Calculated properties

Crystal & Space group & Case & Theory & Result \\
\hline
ZnInGaO₄ & R3m, #160 & As replacing Ga, ordered model, neutral & DFT-PBEsol & distance from As to O (the 2 nearest O) 1.99 Å; stretching force constant between As and O (the 2 nearest O) 4.6 eV/Å²; distance from As to O (the 3rd nearest O) 2.04 Å; stretching force constant between As and O (the 3rd nearest O) 3.3 eV/Å²; distance from As to O (the 4th nearest O) 2.05 Å; stretching force constant between As and O (the 4th nearest O) 0.8 eV/Å² \\
β-Ga2O3 & C2/m & As on Ga's site, octahedral Ga site, charge +2 & hybrid DFT (HSE06) & distance from As to O (the 5th to 6th nearest O) 1.90 Å; stretching force constant between As and O (the 5th to 6th nearest O) 3.9 eV/Å² \\
sapphire (Al₂O₃) & - & As interstitial, charge +3 & hybrid DFT (HSE06) & distance from As to O (the 3 nearest O) 1.76 Å; stretching force constant between As and O (the 3 nearest O) 21.8 eV/Å² \\